Calculated properties

Mn2O6Zr (P-31m, #162)
functional: r2SCAN
remark: not the ground state
cell volume per atom: 10.3 Å^3/atom

BrI3K2Sn (Immm, #71)
functional: r2SCAN
cell volume per atom: 45.6 Å^3/atom

H6RhY (R-3m, #166)
functional: HSE06
theoretical Eg: 1.91 eV

AgAl3Ge2La3 (P-62m, #189)
functional: PET-MAD-S 1.6 (machine-learned potential)
formation energy per atom: -0.65 eV atom⁻¹

HfTe2 (P63mc), at 4.5 GPa
functional: N12
theoretical Eg: 0.00 eV

rhombohedral BiAlO3 (R3c)
functional: SCAN
theoretical smallest direct gap: 3.346 eV

ordered LaOBr0.5I0.5 (P4mm, #99)
functional: HSE06+D3(BJ)
cell volume per atom: 22.4 Å^3/atom

CaRhSi (P4/nmm, #129)
functional: optPBE-vdW
theoretical Eg: 0.00 eV

LiNSeTh (R-3m, #166), sheared by +4.5% between the [11-20] and [1-100] axes
functional: HSE06
remark: without LO-TO splitting
highest optical phonon frequency at Γ: 579 cm-1

ordered Cd0.5Zn0.5S0.75Se0.25 (R3m, #160)
functional: PET-OMat-S+D3(BJ) (machine-learned potential)
B0: 62 GPa

BaCu3In (I4mm, #107), using the BaAg3In cell parameters
functional: HSE06
remark: without LO-TO splitting
highest optical phonon frequency at Γ: 127 cm-1

N2Ta3Ti (P3m1, #156)
functional: HSEsol+SOC
electronic density of states near the Fermi level (within about 0.2 eV): 0.334 states/eV per atom

ordered MgSn0.5Ge0.5N2 (Pmn21, #31)
functional: HSE06
remark: without LO-TO splitting
highest optical phonon frequency at Γ: 748 cm-1

AgCs2Cu3K2 (Pmm2, #25)
functional: r2SCAN
electronic density of states near the Fermi level (within about 0.4 eV): 0.358 states/eV per atom
highest Gamma-point phonon wavenumber of the calculated cell: 233.6 cm-1
energy relative to the composition-weighted average of Cs4Cu3Ag and K4Cu3Ag in their Pmm2 forms: 14.75 meV atom⁻¹

C3NbTa2V3 (P3m1, #156)
functional: HSE06
remark: doubtful: it includes the strain energy of another functional's geometry
formation energy per atom: -0.63 eV atom⁻¹

B20 manganese monosilicide (P213, #198)
functional: LDA
electronic density of states near the Fermi level (within about 0.2 eV): 0.832 states/eV per atom
spin polarization near the Fermi level: -19.20 %
highest spin magnetic moment among all atomic sites: 1.225 μB
lab value: ordered moment 0.4 μB (B20, for Mn, approximate, helical ordered state)